DFT results

* α-cristobalite SiO₂(101) at a hydroxyl coverage of 4.9 nm⁻² (one OH per silanol Si), reaction O-GeH3* + NH3 → O-GeH2(NH2)* + H2 (co-reactant's ligand exchange; following O-H* + Ge2H6 → O-GeH3* + GeH4; the grafted Ge is bonded to one O of the surface; GeH3 = germyl), 1.63 nm² supercell: HSE06-D3(BJ)//r2SCAN+rVV10 computed electronic gap of the thin slab model with its surface states prior to the reaction step 7.42 eV, highest occupied level of the slab relative to the vacuum level before the reaction -8.71 eV, vacuum-referenced LUMO level of the slab prior to the reaction -1.28 eV, computed band gap of the thin slab at the transition state (surface states included) 6.34 eV, computed thin-slab band gap with surface states for the product surface after any gaseous product has desorbed 7.09 eV, highest occupied level of the slab relative to the vacuum level after the reaction and removal of any gaseous product -8.02 eV